Computed values

At the r2SCAN meta-GGA level, Zn at the (11-21)[1-100] symmetric tilt grain boundary in hcp Ru (one solute atom per 0.84 nm²) (remark: this method missed its lab check) shows a segregation energy at the most stable site, relative to a substitutional site in bulk Ru (negative = favorable segregation) of -0.61 eV.